Calculated properties

HfSnGeSiO8 [Imm2, no. 44] by LDA (remark: doubtful: it includes the strain energy of another functional's geometry) → enthalpy of mixing ΔH_mix from the Immm end members HfSn2SiO8 and HfGe2SiO8 6.067 meV per atom